1. W(110) (clean surface), O atom (bonded to C, and to 2 W of the surface) of intact adsorbed MeCHO, coverage 0.88 per nm²: RPBE ΔSCF on r2SCAN+rVV10 geometries (remark: its lab check passed, but had no case like this) binding energy of the O 1s photoemission line (zero at the Fermi level, calibrated using one measured line) 531.51 eV
2. gaseous CF3C≡CH, name: 3,3,3-trifluoropropyne: ωB97M-V//ωB97X-D3(BJ) ΔE for cation relaxation from the neutral equilibrium structure -0.29 eV
3. amorphous mixed oxide of indium, gallium and zinc in the atomic proportions 1:2:1, O atom (neighbours Ga at 1.89 Å (which has 5 O), Ga at 1.98 Å (5 O), In at 2.16 Å (5 O); 2.41 Å from the defect) at interstitial H (charge 0; as H on metal; nearest metals Ga at 1.7 Å, Ga at 2.7 Å, In at 2.9 Å, Ga at 3.0 Å and Ga at 3.1 Å): LAK on r2SCAN geometries (remark: a learned potential made the glass; this form is never the stable one in HSE06) s-orbital spin population in the atom's PAW sphere 0.003 electrons, n_p↑ − n_p↓ within the atomic PAW sphere 0.072 electrons
4. amorphous SiO2 with a surface F density of 4.1 nm⁻², tricarbonyl(trimethylenemethane)ruthenium adsorbed, 1.45 nm² cell: ωB97M-V//r2SCAN+rVV10 (remark: not checked against measurements; one patch of a glass that a learned potential made; the slab has a lower form) E_ads of the molecule (negative = bound) -0.74 eV
5. a-InGaZnO4 (low density, 5.53 g/cc), Ga atom (bonded to 4 O; to 5 O without the defect; 2.98 Å from the defect) at interstitial H (charge -1; as a hydroxyl; nearest metals Ga at 2.3 Å, Ga at 2.4 Å, Ga at 3.0 Å, Ga at 3.0 Å and Ga at 3.1 Å): r2SCAN (remark: such values missed their lab check; a learned potential made the glass; metals trap two of the electrons, and in HSE06 such forms are almost never as stable as charge +1; includes a lasting rearrangement of the glass) C_Q(⁷¹Ga) -26.4 MHz, quadrupolar asymmetry 0.03
6. 2H-WSe2 [P63/mmc], H on Se's site: DD-RSH-CAM (remark: this method missed its lab check) (0/+) charge transition level above the VBM 0.43 eV, (0/+) charge transition level below the CBM 1.08 eV, (-/0) charge transition level above the VBM 1.03 eV, (-/0) charge transition level below the CBM 0.48 eV
7. reaction NH* + O* → OH* + N* on Si-terminated CoSi2(111) precovered with 5.4 SiCl per nm², 1.12 nm² cell: RPBE//rev-vdW-DF2 (remark: a lower minimum lies just before the saddle; only an estimate, as no saddle converged; the top lies below the separated reactants or products) E_act vs. separately adsorbed reactants 0.38 eV
8. Ru(acac)3(ad) → Ru(CH3C(O)CHC(CH2)O)(acac)2(ad) + H(ad) at the ruthenium (0001) surface, acac: acetylacetonate: harmonic transition-state theory on optB88-vdW//rev-vdW-DF2 (remark: the same calculation in rev-vdW-DF2 missed its lab check on barriers; an adsorbed state has a lower form, perhaps behind a barrier) log₁₀ of the forward rate constant k_f (s⁻¹) at 200 °C 11.9, log₁₀ of the forward rate constant k_f (s⁻¹) at 300 °C 12.0, log₁₀ of the forward rate constant k_f (s⁻¹) at 400 °C 12.1
9. a free-standing (100) film of 8 cation layers cut from tetragonal (P42/nmc) HfO2, indexed on a 3.6 × 3.6 × 5.2 Å cell, with 5 H2O taken up on each face per 37 Å² cell: r2SCAN+rVV10 (remark: not checked against measurements; it may have no barrier to the lower form; only metastable) percent change in the distance between cation planes 1 and 2 with respect to the bulk (counting inward from each surface and averaging the two) -10.5 %, percent change in the distance between cation planes 2 and 3 with respect to the bulk (counting inward from each surface and averaging the two) 7.0 %, percent change in the distance between cation planes 3 and 4 with respect to the bulk (counting inward from each surface and averaging the two) -1.7 %, percent change in the distance between cation planes 4 and 5 with respect to the bulk (counting inward from each surface and averaging the two) 1.3 %
10. gaseous ZrCp(OH)2, name: (cyclopentadienyl)dihydroxozirconium: B2GP-PLYP-D3(BJ)//ωB97X-D3(BJ) (remark: not checked against measurements) vertical ionization energy 5.96 eV, adiabatic ionisation potential (AIP) 5.91 eV
11. S at the Σ3 (111)[1-10] symmetric tilt grain boundary in bcc Mo, interstitial, 1.45 solute atoms per nm²: PBEsol + Landauer transport (remark: the same calculation in r2SCAN missed its lab check on pure metals' clean boundaries; may not be converged) impurity-induced excess boundary resistance (resistance × area) 0.036 fΩ m², areal resistance 0.808 fΩ m², average probability of electron reflection 50.3 %, G/A (Landauer) 0.6224 ×10¹⁵ S/m²
12. the gas-phase dissociative electron attachment e⁻ + ZrCl3(SMe) → ZrCl2(SMe) + Cl⁻: ωB97M-V//ωB97X-D3(BJ) (remark: not checked against measurements) thermochemical onset at 0 K 1.38 eV
13. dissociation of gas-phase IrH(CO)⁺ into Ir(CO)⁺ and H: ωB97M-V//ωB97X-D3(BJ) (remark: not checked against measurements; unsure, as CCSD(T) disagrees; includes a large, rough spin-orbit shift) D(0 K) 2.97 eV
14. dissociative electron ionisation of an isolated Ta(GeH3)Cl4 molecule into Ta(GeH3)Cl3⁺, atomic chlorine and 2 outgoing electrons: r2SCAN-D4//ωB97X-D3(BJ) (remark: not checked against measurements) thermochemical onset at 0 K 11.00 eV
15. H_i in an a-HfO2 stack with TaN(001) electrodes on both sides, 2.1 Å from the electrode's outer plane at interface 1, 8.0×10¹³ per cm²: PBEsol (remark: one site in one model; another form of the defect shifts it differently; only its sign was checked against measurements) electron barrier shift (positive for an increase in effective work function) 0.11 eV
16. MeOH adsorbed on fluorinated bixbyite Y2O3(111), with 3.1 bridging F per nm², coverage 0.52 per nm², intact: HSE06-D3//r2SCAN+rVV10 (remark: not checked against measurements) energy of adsorption, negative when adsorption is favorable -1.24 eV